Computed values

crystal  space group  functional  remark  result
orthorhombic O17Pb15Ti  Pmm2, orthorhombic  r2SCAN  -  electronic contribution to the dielectric constant from r2SCAN 5.71
Sc3Te2Se  C2/m  r2SCAN, for the best-conducting or the mean polarisation  above a zero of ε1 at 0.22 eV that is too damped to count  lowest plasmon energy ħω_p (highest-conductivity or averaged polarization) 17.18 eV